1. CuBr-IV: r2SCAN+rVV10 ∂E$_g$/∂p -21.5 meV/GPa, computed slope of E$_g$ versus the natural logarithm of volume 0.49 eV, computed direct band gap deformation potential ∂E$_g$,dir/∂ln V 0.49 eV, modulus of hydrostatic compression 22.8 GPa; vs experimental value: CuBr (F-43m): bulk modulus = 38.7 GPa
2. C$_{12}$H$_8$O$_{10}$P$_2$W$_2$ (No. 2): r2SCAN+rVV10 ∂E$_g$/∂p -84.8 meV/GPa, computed slope of E$_g$ versus the natural logarithm of volume 0.90 eV, computed direct band gap deformation potential ∂E$_g$,dir/∂ln V 0.17 eV, modulus of hydrostatic compression 10.6 GPa